Simulation summary

dysprosium(III) sulfide(0001) surface (space group R-3c, rhombohedral) by r2SCAN meta-GGA → γ<sub>surf</sub> 0.44 J/m²